First-principles data

sX-LDA run on PdPtSi2S6 (Cm) (remark: doubtful: it includes the strain energy of another functional's geometry) finished: energy of mixing from PdSiS3 and PtSiS3 in the C2/m structure = -0.461 meV/atom